Crystal & Space group & Case & Method & Substitution energy [eV] \\
\hline
ordered In0.5Al0.5N & R3m & Pb_Al, 1-in-7 replacement & GGA-PBEsol & 4.26 \\